Simulation summary

According to r2SCAN+rVV10, the reaction Si-H + H2 → Si-H + H2 of one molecule with one Si-H bond in hydrogenated amorphous silicon carbide (SiC:H) with 42% H (modelled as Si40C44H60) (at one 1.47 Å bond picked for a low transition state, with the attacked Si bonded to 1 H and 3 C, and the leaving H to 1 Si, in the product) (remark: the glass is a bond-switching model) has a r(Si_attacked–H_mol) for the molecule's attacking atom of 1.47 Å.

At the r2SCAN+rVV10 level, the reaction Si-H + H2 → Si-H + H2 of one molecule with one Si-H bond in hydrogenated amorphous SiCN with 39 atomic percent hydrogen (simulated as Si$_{36}$N$_{22}$C$_{28}$H$_{54}$) (at one 1.46 Å bond picked for a low product, with the attacked Si bonded to 1 H and 3 N, and the leaving H to 1 Si, in the product) (remark: the glass is a bond-switching model) shows a r(Si_attacked–H_mol) for the molecule's attacking atom of 1.45 Å.